## amorphous Ga-Zn-O with Ga:Zn = 1:5, O atom (neighbours Zn at 1.82 Å (which has 3 O), Zn at 1.94 Å (4 O), Zn at 1.94 Å (4 O); 3.07 Å from the defect) at an O vacancy holding one H (charge 0; as H on metal; the missing O was bonded to 1 Ga and 3 Zn; nearest metals Ga at 1.7 Å, Zn at 2.1 Å, Zn at 2.1 Å, Zn at 2.5 Å and Ga at 3.2 Å)
LAK on r2SCAN geometries results
remark: not checked against measurements; a learned potential made the glass; this form is never the stable one in HSE06
contact hyperfine parameter for O-17: -37.9 MHz
principal value of A(¹⁷O) with the smallest magnitude: -27.8 MHz
intermediate-magnitude ¹⁷O A-tensor principal component: -28.3 MHz
largest-magnitude principal value of the ¹⁷O hyperfine tensor: -57.5 MHz

## non-crystalline InGaZnO4 formed by cooling at 3 kelvin per picosecond, O atom (neighbours Zn at 1.91 Å (which has 4 O), Zn at 1.93 Å (4 O), In at 2.12 Å (5 O); H at 2.28 Å; 2.28 Å from the defect) at interstitial H (charge 0; as H on metal; nearest metals Zn at 1.7 Å, In at 2.4 Å, Ga at 2.5 Å, Ga at 2.6 Å and In at 3.0 Å)
HSE06 on r2SCAN geometries results
remark: a learned potential made the glass; this form is never the stable one in HSE06
contact hyperfine parameter for O-17: -37.0 MHz
principal value of A(¹⁷O) with the smallest magnitude: -4.0 MHz
intermediate-magnitude ¹⁷O A-tensor principal component: -4.0 MHz
largest-magnitude principal value of the ¹⁷O hyperfine tensor: -102 MHz

## amorphous Ga-Zn-O with Ga:Zn = 2:1, O atom (neighbours Ga at 1.96 Å (which has 4 O), Ga at 2.00 Å (3 O), Ga at 2.11 Å (4 O), Ga at 2.14 Å (5 O); 3.16 Å from the defect) at an O vacancy holding one H (charge 0; as H on metal; the missing O was bonded to 2 Ga and 2 Zn; nearest metals Zn at 1.7 Å, Ga at 2.1 Å, Zn at 2.4 Å, Ga at 2.5 Å and Ga at 3.5 Å)
HSE06 on r2SCAN geometries results
remark: not checked against measurements; a learned potential made the glass; this form is never the stable one in HSE06
contact hyperfine parameter for O-17: -159 MHz
principal value of A(¹⁷O) with the smallest magnitude: -141 MHz
intermediate-magnitude ¹⁷O A-tensor principal component: -142 MHz
largest-magnitude principal value of the ¹⁷O hyperfine tensor: -193 MHz

## amorphous In-Ga-Zn oxide (In:Ga:Zn = 1:2:1), O atom (neighbours Ga at 1.83 Å (which has 5 O), In at 2.08 Å (5 O), In at 2.35 Å (5 O); 3.04 Å from the defect) at an O vacancy (charge +1; the missing O was bonded to 1 In and 2 Ga; nearest metals In at 1.7 Å, Ga at 2.0 Å, Ga at 2.0 Å, Ga at 3.6 Å and Ga at 3.8 Å)
LAK on r2SCAN geometries results
remark: not checked against measurements; a learned potential made the glass; this form is never the stable one in HSE06
contact hyperfine parameter for O-17: -65.8 MHz
principal value of A(¹⁷O) with the smallest magnitude: -57.6 MHz
intermediate-magnitude ¹⁷O A-tensor principal component: -57.9 MHz
largest-magnitude principal value of the ¹⁷O hyperfine tensor: -81.8 MHz

## amorphous In-Zn-O with In:Zn = 1:1, O atom (neighbours Zn at 1.89 Å (which has 4 O), Zn at 1.90 Å (4 O), In at 2.04 Å (4 O); 3.15 Å from the defect) at an O vacancy (charge +1; the missing O was bonded to 1 In and 3 Zn; nearest metals In at 1.8 Å, Zn at 1.9 Å, Zn at 2.2 Å, Zn at 2.6 Å and Zn at 3.3 Å)
HSE06 on r2SCAN geometries results
remark: not checked against measurements; a learned potential made the glass; it may ionize in a larger cell; this form is never the stable one in HSE06
contact hyperfine parameter for O-17: -32.3 MHz
principal value of A(¹⁷O) with the smallest magnitude: -22.9 MHz
intermediate-magnitude ¹⁷O A-tensor principal component: -23.1 MHz
largest-magnitude principal value of the ¹⁷O hyperfine tensor: -51.0 MHz

## amorphous In-Ga-Zn-O (In:Ga:Zn = 3:2:1), O atom (neighbours In at 2.07 Å (which has 4 O), In at 2.11 Å (5 O), In at 2.26 Å (6 O); 2.43 Å from the defect) at interstitial H (charge 0; as H on metal; nearest metals Ga at 1.9 Å, In at 2.4 Å, In at 2.5 Å, In at 2.6 Å and Ga at 2.9 Å)
LAK on r2SCAN geometries results
remark: a learned potential made the glass; this form is never the stable one in HSE06
contact hyperfine parameter for O-17: -22.3 MHz
principal value of A(¹⁷O) with the smallest magnitude: -10.7 MHz
intermediate-magnitude ¹⁷O A-tensor principal component: -11.2 MHz
largest-magnitude principal value of the ¹⁷O hyperfine tensor: -44.9 MHz

## amorphous In-Zn-O with In:Zn = 1:3, O atom (neighbours In at 2.15 Å (which has 5 O), In at 2.21 Å (5 O), In at 2.23 Å (6 O), In at 2.24 Å (6 O); 3.13 Å from the defect) at an O vacancy (charge +1; the missing O was bonded to 2 In and 2 Zn; nearest metals Zn at 1.8 Å, In at 2.1 Å, Zn at 2.2 Å, In at 2.9 Å and Zn at 3.0 Å)
LAK on r2SCAN geometries results
remark: not checked against measurements; a learned potential made the glass; it may ionize in a larger cell; this form is never the stable one in HSE06
contact hyperfine parameter for O-17: -58.3 MHz
principal value of A(¹⁷O) with the smallest magnitude: -48.3 MHz
intermediate-magnitude ¹⁷O A-tensor principal component: -48.6 MHz
largest-magnitude principal value of the ¹⁷O hyperfine tensor: -78.1 MHz

## amorphous In-Ga-Zn-O (In:Ga:Zn = 1:4:1), O atom (neighbours Ga at 1.84 Å (which has 4 O), Ga at 1.89 Å (3 O), In at 2.13 Å (6 O); 3.03 Å from the defect) at an O vacancy (charge +1; the missing O was bonded to 1 In and 2 Ga; nearest metals Ga at 1.8 Å, Ga at 2.0 Å, In at 3.1 Å, Ga at 3.2 Å and Zn at 3.3 Å)
HSE06 on r2SCAN geometries results
remark: not checked against measurements; a learned potential made the glass; this form is never the stable one in HSE06
contact hyperfine parameter for O-17: -66.6 MHz
principal value of A(¹⁷O) with the smallest magnitude: -53.9 MHz
intermediate-magnitude ¹⁷O A-tensor principal component: -54.4 MHz
largest-magnitude principal value of the ¹⁷O hyperfine tensor: -91.6 MHz

## amorphous In-Zn-O with In:Zn = 1:5, O atom (neighbours Zn at 1.88 Å (which has 4 O), Zn at 1.91 Å (4 O), Zn at 1.91 Å (3 O); 3.13 Å from the defect) at an O vacancy (charge +1; the missing O was bonded to 4 Zn; nearest metals Zn at 1.8 Å, Zn at 2.1 Å, Zn at 2.3 Å, Zn at 2.6 Å and Zn at 3.6 Å)
HSE06 on r2SCAN geometries results
remark: not checked against measurements; a learned potential made the glass; it may ionize in a larger cell; this form is never the stable one in HSE06
contact hyperfine parameter for O-17: -64.5 MHz
principal value of A(¹⁷O) with the smallest magnitude: -54.3 MHz
intermediate-magnitude ¹⁷O A-tensor principal component: -54.7 MHz
largest-magnitude principal value of the ¹⁷O hyperfine tensor: -84.4 MHz

## amorphous In-Ga-Zn-O (In:Ga:Zn = 2:1:2), O atom (neighbours Ga at 1.87 Å (which has 5 O), Zn at 1.92 Å (4 O), Zn at 1.98 Å (5 O); 3.32 Å from the defect) at an O vacancy (charge +1; the missing O was bonded to 1 In and 3 Zn; nearest metals In at 2.2 Å, Zn at 2.2 Å, Zn at 2.3 Å, Zn at 2.5 Å and Zn at 3.7 Å)
HSE06 on r2SCAN geometries results
remark: not checked against measurements; a learned potential made the glass; it may ionize in a larger cell; this form is never the stable one in HSE06
contact hyperfine parameter for O-17: -46.2 MHz
principal value of A(¹⁷O) with the smallest magnitude: -40.9 MHz
intermediate-magnitude ¹⁷O A-tensor principal component: -40.9 MHz
largest-magnitude principal value of the ¹⁷O hyperfine tensor: -56.8 MHz

## amorphous In-Ga-Zn-O (In:Ga:Zn = 2:3:1), O atom (neighbours Ga at 1.90 Å (which has 4 O), Ga at 1.93 Å (3 O), Zn at 2.12 Å (5 O), In at 2.48 Å (6 O); 2.84 Å from the defect) at an O vacancy (charge +1; the missing O was bonded to 1 In and 2 Ga; nearest metals Ga at 1.7 Å, In at 2.1 Å, Ga at 2.6 Å, Ga at 2.6 Å and Ga at 3.4 Å)
LAK on r2SCAN geometries results
remark: not checked against measurements; a learned potential made the glass; this form is never the stable one in HSE06
contact hyperfine parameter for O-17: -79.0 MHz
principal value of A(¹⁷O) with the smallest magnitude: -65.0 MHz
intermediate-magnitude ¹⁷O A-tensor principal component: -65.0 MHz
largest-magnitude principal value of the ¹⁷O hyperfine tensor: -107 MHz

## Ga2O3 in the amorphous phase, O atom (neighbours Ga at 1.83 Å (which has 3 O), Ga at 1.88 Å (5 O), Ga at 1.98 Å (5 O); 2.91 Å from the defect) at an O vacancy (charge +1; the missing O was bonded to 3 Ga; nearest metals Ga at 1.9 Å, Ga at 2.3 Å, Ga at 2.5 Å, Ga at 2.7 Å and Ga at 2.9 Å)
r2SCAN results
remark: not checked against measurements; a learned potential made the glass; the structure isn't a minimum in HSE06; this form is never the stable one in HSE06
contact hyperfine parameter for O-17: -40.1 MHz
principal value of A(¹⁷O) with the smallest magnitude: -27.0 MHz
intermediate-magnitude ¹⁷O A-tensor principal component: -27.4 MHz
largest-magnitude principal value of the ¹⁷O hyperfine tensor: -65.7 MHz